Computed values

We ran a mean-field microkinetic model on r²SCAN+rVV10//rev-vdW-DF2 (worse than guessing on published processes) on thermal ALD of Ru on Ru(10-15) from Ru(dmpd)2, then N2H4 (doses: 10 Pa for 2 s then 100 Pa for 10 s, with 5 s purges, dmpd: 2,4-dimethylpentadienyl) (remark: this model missed its lab check; every site acts as a step edge in the model; the precursor already loosens a ligand as it lands; the model has no sink for the precursor's carbon, so any that stays limits growth; no growth of Ru, with solid C favoured; that may be false, as this functional puts deposition too far uphill) and found that its net number of Ru atoms deposited per unit area per cycle at 200 °C is 0.00 atoms/nm², its net number of Ru atoms deposited per unit area per cycle at 300 °C is 0.0057 atoms/nm² and its net number of Ru atoms deposited per unit area per cycle at 400 °C is 0.11 atoms/nm².